First-principles data

DFT-PBEsol run on BaCdPt2In (space group F222) finished: atomic volume = 23.3 A^3/atom